Computed values

Compound & Space group & Case & Theory & Remark & Result & experiment \\
\hline
ordered Ge$_{0.1}$Si$_{0.9}$ & R3m, #160 & - & PBE & doubtful: it includes the strain energy of another functional's geometry & formation energy 0.01 eV per atom & - \\
CoNiAl2 & P4/mmm & (110) surface, 8.0 Å film & PBE & doubtful: it includes the strain energy of another functional's geometry & surface energy 1.75 J/m² & - \\
ordered AlAs$_{0.8}$Sb$_{0.2}$ (11$\bar{2}$0) & R3m, #160 & film 4.1 angstroms in thickness & PBEsol & - & ionization energy 5.54 eV & - \\
vacancy-ordered double perovskite Br$_6$Cs$_2$Sn (111) & - & film 12.5 angstroms in thickness & r2SCAN & - & surface energy 0.08 J/m² & - \\
romarchite (OSn) & - & In-on-Sn substitution ($\mathrm{In_{Sn}}$), dopant: In, 25% & LDA & - & density of states within about 0.4 eV of the Fermi level 0.165 states/eV per atom & - \\
S$_2$Zr (100) & Pca2$_1$, #29 & film 12.8 angstroms in thickness & optB88-vdW & - & calculated band gap 1.21 eV & bulk S2Zr (P-3m1): band gap = 1.82 eV \\
GeN$_2$OSi & P2$_1$, #4 & - & HSE06 & - & calculated smallest direct gap 5.481 eV & - \\
Au$_2$CdGe$_2$Na & Imm2, #44 & - & PBE & - & formation energy -0.18 eV per atom & - \\